Crystal; System; Method; Remark; Result
SiH3 on Co/Si-terminated CoSi(100) with 12.8 preadsorbed Si atoms per nm²; slab area 1.17 × 10⁻¹⁴ cm² per cell; RPBE//rev-vdW-DF2; the same calculation in rev-vdW-DF2 missed its lab check on clean surfaces; "formation energy (against SiH4(g) and H2(g)) -0.24 eV; change in adsorption energy from the clean surface (positive if weaker) 0.41 eV"
Cl_O in amorphous In-Ga-Zn-O (In:Ga:Zn = 2:1:2); Fermi level at the conduction band edge, reference states ½Cl2 and ½O2, oxygen site with original nearest neighbors Zn (1.98 Å) and In (2.08, 2.09 Å); HSE06 (relaxed in HSE06); "a learned potential made the glass; not checked against measurements; one site in one model"; formation energy (charge +1) 1.25 eV
SiHN(CH3)2 adsorbed on the Mo(110) surface; -; optB88-vdW//rev-vdW-DF2; the same calculation in rev-vdW-DF2 missed its lab check; formation energy (against CH4(g), NH3(g), SiH4(g) and H2(g)) -0.52 eV
CH3C(O)CHCCH on a ScSi(010) surface terminated by both Sc and Si atoms (indexed with c < a < b); -; rev-vdW-DF2; "this method missed its lab check; the program warned about an electronic state"; formation energy (against CH4(g), H2O(g) and H2(g)) 3.93 eV
HCO adsorbed on the N/Ti-terminated TiN(100) surface; -; rev-vdW-DF2; this method missed its lab check; formation energy (against CH4(g), H2O(g) and H2(g)) 1.78 eV
N_O in amorphous In-Ga-Zn-O (In:Ga:Zn = 1:1:2); for EF at the conduction band minimum and ½N2 and ½O2 reservoirs, at the oxygen site formerly bound to zinc at 1.92 and 1.95 Å and indium at 2.11 Å; HSE06; "a learned potential made the glass; not checked against measurements, and a related check on crystals missed; one site in one model"; formation energy (charge -1) 3.92 eV
Ir(211) with adsorbed cyclo-C(CCH)CCHCHCH; -; RPBE//rev-vdW-DF2; the same calculation in rev-vdW-DF2 missed its lab check; formation energy (against CH4(g) and H2(g)) 9.12 eV
SiCl2SiCl3 adsorbed on silicon-terminated C54-TiSi2(111) after deposition of 8.8 at./nm² of silicon; slab area 1.36 × 10⁻¹⁴ cm² per cell; r2SCAN+rVV10//rev-vdW-DF2; the same calculation in rev-vdW-DF2 missed its lab check on clean surfaces; "formation energy (against HCl(g), SiH4(g) and H2(g)) -5.11 eV; change in adsorption energy from the clean surface (positive if weaker) 0.09 eV"
cyclo[CCH2CH2CH(O)CHCH2CH2CH] adsorbed on Rh(211); -; RPBE//rev-vdW-DF2; the same calculation in rev-vdW-DF2 missed its lab check; formation energy (against H2O(g), CH4(g) and H2(g)) 9.86 eV
MoNF4 adsorbed on Mo/N-terminated β-Mo2N(001); -; RPBE//rev-vdW-DF2; the same calculation in rev-vdW-DF2 missed its lab check; formation energy (against Mo(s), HF(g), NH3(g) and H2(g)) -3.65 eV
SiH2I adsorbed on tetragonal MoSi2(110) with mixed Mo/Si termination; -; r2SCAN+rVV10//rev-vdW-DF2; "the same calculation in rev-vdW-DF2 missed its lab check; some starts fell apart, so it may be short-lived"; formation energy (against SiH4(g), HI(g) and H2(g)) -2.42 eV
substitutional nitrogen impurity (N_O) in amorphous InGaZnO4 prepared by melt quenching at 3 K/ps; at an O site with original In–O bond lengths of 2.06, 2.09 and 2.10 Å, EF at the CBM, referenced to ½N2 and ½O2; HSE06; "a learned potential made the glass; not checked against measurements, and a related check on crystals missed; one site in one model"; "formation energy (charge +1) 5.85 eV; formation energy (charge -1) 4.26 eV"
substitutional F on the O site in amorphous In-Ga-O (In:Ga = 3:1); for EF at the conduction band minimum and ½F2 and ½O2 reservoirs, at the oxygen site formerly bound to gallium at 1.81 and 1.99 Å and indium at 2.10 Å; HSE06; "a learned potential made the glass; not checked against measurements; one site in one model; includes a lasting rearrangement of the glass"; formation energy (charge -1) 0.87 eV
SiH2N(CH3)2 adsorbed on Si-terminated CoSi2(111); -; r2SCAN+rVV10//rev-vdW-DF2; the same calculation in rev-vdW-DF2 missed its lab check; formation energy (against CH4(g), NH3(g), SiH4(g) and H2(g)) -0.18 eV
interstitial O in a non-crystalline In-Ga-Zn mixed oxide (In:Ga:Zn = 3:2:1 by moles of metal); where the defect of charge 0 is a peroxide species, first O coordinated to Ga at 1.86 Å and In at 2.18 Å, second to Ga at 2.16 Å and In at 2.17 Å, EF at the bottom of the conduction band, with respect to 1/2 O2; HSE06 (relaxed in HSE06); "a learned potential made the glass; not checked against measurements, and a related check on crystals missed; one site in one model"; "formation energy (charge 0) 0.58 eV; formation energy (charge -2) -0.62 eV"
F_O in amorphous In-Ga-Zn-O (In:Ga:Zn = 4:2:3); site average, EF at the conduction-band edge, referenced to ½F2 and ½O2; HSE06 (relaxed in HSE06); "a learned potential made the glass; not checked against measurements; some of its traps are shallow in r2SCAN, and may ionise in a larger cell"; formation energy (charge -1) 0.51 eV
Al(CH3)2 adsorbed on the Ru(10-11) surface; -; RPBE//rev-vdW-DF2; "the same calculation in rev-vdW-DF2 missed its lab check; some starts fell apart, so it may be short-lived"; formation energy (against Al(s), CH4(g) and H2(g)) 0.08 eV
oxygen interstitial (O_i) in amorphous In-Zn oxide with In:Zn = 5:1; at a site where it rests at charge 0 as a peroxide ion, with O bonded to In at 2.26 Å, In at 2.33 Å, and O bonded to Zn at 2.06 Å, In at 2.29 Å, In at 2.36 Å, Fermi level at the conduction band minimum, against ½O2; HISS; "a learned potential made the glass; not checked against measurements, and a related check on crystals missed; one site in one model"; "formation energy (charge 0) 0.37 eV; formation energy (charge -2) -1.36 eV"
F on O's site in amorphous In-Ga-Zn oxide (In:Ga:Zn = 5:1:6); at an O site originally bonded to Zn at 2.02 Å, Zn at 2.03 Å, In at 2.17 Å, In at 2.19 Å, Fermi level at the conduction band minimum, against ½F2 and ½O2; HSE06; "a learned potential made the glass; not checked against measurements; one site in one model"; "formation energy (charge +1) -1.32 eV; formation energy (charge -1) -0.01 eV"
CH3N(CH2)CHC(CH2)O adsorbed on the Cu(111) surface; -; r2SCAN+rVV10//rev-vdW-DF2; the same calculation in rev-vdW-DF2 missed its lab check; formation energy (against CH4(g), H2O(g), NH3(g) and H2(g)) 6.63 eV
interstitial F in amorphous In-Ga-Zn oxide (In:Ga:Zn = 3:1:2); at a site where it rests at charge -1 as a fluoride ion, with F bonded to Zn at 1.93 Å, Zn at 2.09 Å, Zn at 2.16 Å, Fermi level at the conduction band minimum, against ½F2; HISS; "a learned potential made the glass; not checked against measurements; one site in one model; includes a lasting rearrangement of the glass"; formation energy (charge -1) -4.02 eV
Hf(NH)Br2 adsorbed on the Hf/N-terminated HfN(100) surface; -; RPBE//rev-vdW-DF2; the same calculation in rev-vdW-DF2 missed its lab check; formation energy (against Hf(s), HBr(g), NH3(g) and H2(g)) -4.65 eV
CH3CH adsorbed on the Al/Co-terminated CoAl(110) surface; -; optB88-vdW//rev-vdW-DF2; the same calculation in rev-vdW-DF2 missed its lab check; formation energy (against CH4(g) and H2(g)) 1.35 eV
Cu(CH3NC(CH3)NCH2) adsorbed on Al-terminated θ-CuAl2(001); -; rev-vdW-DF2; "this method missed its lab check; some starts fell apart, so it may be short-lived"; formation energy (against Cu(s), CH4(g), NH3(g) and H2(g)) 3.36 eV